Task: estimate the r2SCAN+rVV10 result for a P63/mmc Re(0001)/Pbam Ca2SnO4(010) junction (remark: this method failed a lab check: work of separation).
Answer: separation work 2.72 J/m²

Task: estimate the r2SCAN+rVV10 result for a Pnnm NiSb2(101)/Fm-3m HfN(100) junction.
Answer: separation work 1.79 J/m², shortest film–substrate distance 2.86 Å and Φ(NiSb2) − Φ(HfN) 2.55 eV